First-principles data

Crystal, Case, Theory, Remark, Result
orthorhombic (Pca2_1) HfO2(001) ferroelectric capacitor with Mo-terminated MoN(0001) electrodes at zero bias, "8 cation planes thick, NiAs-type MoN strained to fit the film, abrupt single-domain model, polarization counted from cubic fluorite, at the interface that the polarization points away from", r2SCAN+rVV10, not checked against measurements; the electrode is strained by up to 5.7%, areal density of contacts from the film's O to the electrode's Mo 22.9 per nm²; shortest length of contacts from the film's O to the electrode's Mo 2.11 Å; mean length of contacts from the film's O to the electrode's Mo 2.21 Å; areal density of contacts from the film's Hf to the electrode's Mo 24.2 per nm²; shortest length of contacts from the film's Hf to the electrode's Mo 2.91 Å; mean length of contacts from the film's Hf to the electrode's Mo 3.32 Å
orthorhombic (Pca2_1) HfO2(001) ferroelectric capacitor with Mo(110) electrodes at zero bias, "4 cation planes thick, bcc Mo strained to fit the film, abrupt single-domain model, polarization counted from cubic fluorite, at the interface that the polarization points away from", r2SCAN+rVV10, not checked against measurements, areal density of contacts from the film's O to the electrode's Mo 19.1 per nm²; shortest length of contacts from the film's O to the electrode's Mo 2.05 Å; mean length of contacts from the film's O to the electrode's Mo 2.19 Å; areal density of contacts from the film's Hf to the electrode's Mo 28.0 per nm²; shortest length of contacts from the film's Hf to the electrode's Mo 2.94 Å; mean length of contacts from the film's Hf to the electrode's Mo 3.44 Å
a shorted capacitor of polar (Pca21) Hf0.5Zr0.5O2 (001) between Mo(110) electrodes, "8 cation planes thick, ordered alloy, bcc Mo strained to fit the film, abrupt single-domain model, polarization counted from cubic fluorite, with Ta in place of all the outermost cations and 1/2 O added for each outermost cation at its top interface, polarized toward the top interface, at the interface that the polarization points away from", r2SCAN+rVV10, not checked against measurements, areal density of contacts from the film's O to the electrode's Mo 18.9 per nm²; shortest length of contacts from the film's O to the electrode's Mo 2.07 Å; mean length of contacts from the film's O to the electrode's Mo 2.19 Å; areal density of contacts from the film's Hf to the electrode's Mo 12.6 per nm²; shortest length of contacts from the film's Hf to the electrode's Mo 2.94 Å; mean length of contacts from the film's Hf to the electrode's Mo 3.41 Å
tetragonal-phase (P4mm) PbZr0.5Ti0.5O3(001) with MoO2-terminated SrMoO3(001) top and bottom contacts shorted together, "17 cation planes thick, ending in PbO, ordered alloy, cubic perovskite SrMoO3 strained to fit the film, abrupt single-domain model, at the interface that the polarization points away from", r2SCAN+rVV10, not checked against measurements, areal density of contacts from the film's O to the electrode's Mo 6.3 per nm²; shortest length of contacts from the film's O to the electrode's Mo 1.87 Å; mean length of contacts from the film's O to the electrode's Mo 1.90 Å